DFT results

elementary step MoCl₅* → MoCl₄* + Cl* on Cl-covered Mo(110) with 8.0 preadsorbed Cl atoms per nm², periodic surface cell of 1.12 square nanometres by harmonic transition-state theory on rev-vdW-DF2 (remark: this method missed its lab check on clean surfaces' barriers; the layer rearranges into a higher form than its reference, and a lower one may exist; an adsorbed state may be short-lived; the barrier may be too high, as the path starts above the reactants' lowest state; the barrier may be too low, as DFT didn't follow the whole path) -> log10 of the forward rate constant in s⁻¹ (200 °C) 6.6, log10 of the forward rate constant in s⁻¹ (300 °C) 7.6, log10 of the forward rate constant in s⁻¹ (400 °C) 8.3, log10 of the backward rate constant in s⁻¹ (300 °C, per site at unit coverages) 5.5
MoOCl* → MoO* + Cl* on the Si-terminated (101̄1) surface of hexagonal MoSi₂ by harmonic transition-state theory on r2SCAN+rVV10//rev-vdW-DF2 (remark: the same calculation in rev-vdW-DF2 missed its lab check on barriers) -> log10 of the forward rate constant in s⁻¹ (200 °C) 3.2, log10 of the forward rate constant in s⁻¹ (300 °C) 4.9, log10 of the forward rate constant in s⁻¹ (400 °C) 6.0, log10 of the backward rate constant in s⁻¹ (300 °C, per site at unit coverages) 7.0